crystal  symmetry  system  functional  remark  result
monoclinic Ga<sub>4</sub>Au<sub>2</sub>Sc<sub>3</sub>(001)  #12  21.9 Å film  PBEsol  -  electronic density of states near the Fermi level (within about 0.2 eV) 0.498 states/eV per atom
orthorhombic Si<sub>2</sub>GeO<sub>6</sub>  #46  -  PBEsol  doubtful  hole eff. mass (directional harmonic avg.) 4.920 m_0
Ta2NbWS8  Pmm2  Br substituting for S (site 4 of 4), 1 in 32  r2SCAN+D3(BJ)  -  unit-cell edge length a 3.290 Å; b lattice parameter 12.31 Å; c lattice constant 5.710 Å; average bond length at the dopant site (3 nearest neighbors) 2.638 Å; relative change in volume per atom 0.709 %
tetragonal germanium (Ge)  #136  (110) slab, 9.2 Å film, hydrogen-capped  PET-MAD-S 1.6+D3(BJ) (machine-learned potential)  -  surface formation energy with respect to the bulk and H<sub>2</sub> molecules 0.419 J/m^2
orthorhombic Cd<sub>2</sub>MgS<sub>3</sub>(100)  #36  12.2 Å film  HSEsol+SOC  doubtful: it includes the strain energy of another functional's geometry  surface energy γ 0.44 J/m^2
rhombohedral InSc<sub>4</sub>Y<sub>2</sub>N<sub>7</sub>  #166  Cd replacing Sc (CdSc) (site 2 of 2), 1 in 12  DD-RSH-CAM  doubtful  total spin magnetic moment of the cell 0.500 μB; maximum site-projected spin moment 0.047 μB
InSbO3  R-3  sheet, 3 layers  rev-vdW-DF2  -  ionisation energy 5.60 eV
rhombohedral Mo<sub>5</sub>Ta<sub>2</sub>(10-11)  #166  3.8 Å film  MGGAC  -  electronic density of states near the Fermi level (within about 0.2 eV) 1.159 states/eV per atom
α-phosphorus(V) nitride  #15  Se replacing N (SeN) (site 3 of 3), 1 in 30  HSE06  -  average bond length at the dopant site (3 nearest neighbors) 2.382 Å; relative change in volume per atom 0.467 %
hexagonal AlZr<sub>4</sub>N<sub>3</sub>  #194  S replacing N (SN) (site 1 of 2), 1 in 18  optPBE-vdW  doubtful: it includes the strain energy of another functional's geometry  substitutional energy 2.07 eV
monoclinic Cu<sub>2</sub>I<sub>3</sub>  #9  Zn replacing Cu (ZnCu) (site 2 of 2), 1 in 12  MACE-MPA-0 (machine-learned potential)  -  substitutional energy -1.19 eV
trigonal IrLiCs<sub>2</sub>Br<sub>6</sub>(11-20)  #164  11.2 Å film  HISS  -  CBM depth below vacuum 3.04 eV
rhombohedral In<sub>4</sub>CuPd<sub>2</sub>  #166  neutral Cu on the Pd site (CuPd), 28-atom cell  PBEsol  -  electronic density of states near the Fermi level (within about 0.4 eV) 0.420 states/eV per atom
monoclinic SnAg<sub>5</sub>Se<sub>6</sub>  #12  -  PBEsol  -  incompressibility 64 GPa
trigonal MoTaCN  #164  neutral O interstitial (O<sub>i</sub>), 32-atom cell  PBEsol  -  electronic density of states near the Fermi level (within about 0.4 eV) 0.331 states/eV per atom
tetragonal NiPtCoFe(100)  #119  7.3 Å film  MS-B86bl  doubtful: it includes the strain energy of another functional's geometry  surface energy γ 2.35 J/m^2